NbSe₂Br₂ (space group P1̄), Zr-for-Nb substitution (Zr_Nb) | the study of a defect (r2SCAN+rVV10, along one configuration coordinate) | Huang-Rhys factor of the defect: 9.6 | room-temperature spectral width of the acceptor emission: 0.28 eV